DFT results

PBEsol predicts that a single Zr adatom on the Mg(0001) surface (remark: the same calculation in r2SCAN+rVV10 missed its lab check on barriers) has a surface migration energy by the hopping mechanism, easiest direction of 0.143 eV.
B3LYP-D4/C-PCM predicts that the H₂F₃⁻-induced splitting of the Si–N bond of the water-solvated silicon nitride cluster Si(NH₂)(OH)₂-NH₂ (3 further explicit waters, etchant at 1 mol/L, associative path) (remark: this method missed its lab check; ωB97M-V's Si-N barriers are far below those from measured etch rates) has a Gibbs free energy at 25 °C of the upper point relative to the lower point (points taken from the ωB97M-V barrier) of 39.4 kJ mol⁻¹.
PBEsol ΔSCF on r2SCAN+rVV10 geometries gives a Br atom (in Br3Si; bonded to Si, and to Hf of the surface; one of 2 alike) of reacted SiBr4 (split into Br3Si (on Hf and O) and Br (on Hf)) on hydroxylated monoclinic HfO2(-111), with 2.3 terminal OH and 2.3 bridging OH per nm² (coverage 0.76 per nm²) (remark: not checked against measurements; other products may be lower) a Br 3d5/2 XPS chemical shift referenced to the Br atom bonded to Si in the free SiBr₄ molecule of -1.83 eV.
LAK on r2SCAN+rVV10 geometries gives 2H-WS2 (P63/mmc) with Te on 2.08% of the S sites (7.7×10²⁰ cm⁻³) (bulk layered crystal, periodic array of neutral dopants, at the undoped r2SCAN+rVV10 lattice, no spin-orbit coupling) (remark: not checked against measurements) a conduction electron group velocity as a fraction of the undoped band's at the filling level for one electron per dopant atom, corrected for folding by the dopant superlattice of 1.02, a spectral weight retained by the unfolded CB at the energy that one electron per dopant would fill it to of 97 %, a fraction of conduction-band weight on tellurium at the level one electron per dopant would fill to of 1.0 % and a site-projected conduction-band weight (replaced atom, before doping, at the level reached with one electron per dopant) of 0.5 %.
optB86b-vdW on r2SCAN geometries gives interstitial Li diffusion in AlTi₂N [P6₃/mmc] (remark: not checked against measurements; a structure wasn't relaxed in its final electronic state) an in-plane migration barrier, (001) plane of 0.53 eV, an upper-bound activation energy for migration in three dimensions of 3.92 eV and a transition-state solution energy of Li, highest saddle, vs. elemental bulk Li of 2.42 eV.
HISS predicts that N replacing O complexed with Li replacing Zn (NO–LiZn) in ZnGaInO₄ [P2/m] (with its cations ordered, on the O site with 2 Ga + 2 Zn neighbours at a mean 2.03 Å, net spin 1 μB at charge +1 and 0 μB at charge 0) (remark: one charge is never the lowest (negative U); such barriers missed their lab check, and real ones can be far lower) has a classical barrier for electron capture at charge state +1 (configuration-coordinate diagram) of 0.00 eV, a nonradiative electron capture barrier in the Marcus approximation, charge state +1 before capture of 0.01 eV, a classical activation energy for hole capture at charge 0, from the CC diagram of 0.10 eV and a Marcus barrier height for hole trapping at the defect with charge 0 of 0.05 eV.
rev-vdW-DF2 gives the reaction AlH(CH3)2* → AlH(CH3)* + CH3* on Al/Co-terminated CoAl(110) precovered with 6.6 CH3 per nm² (0.91 nm² cell) (remark: the saddle has no imaginary mode on a rigid slab; the layer rearranges into a higher form than its reference, and a lower one may exist) a transition-state Al–C bond length for the bond being broken of 2.91 Å, a net atomic Bader charges summed over the adsorbate in the transition state of -0.01 e and a ZPE difference between transition state and initial state of 0.01 eV.
r2SCAN on r2SCAN+rVV10 geometries gives a surface O atom (bonded to O and 4 La; 2.2 Å below the adsorbate-free surface's top heavy atom) beside reacted F2 (split into 2 × F (on La)) on clean h-La₂O₃(0001) surface (coverage 0.83 per nm²) (remark: other products may be lower; a little less sure, as it converged slowly) a Bader charge of O with the core hole (hole charge included) of -0.44 e.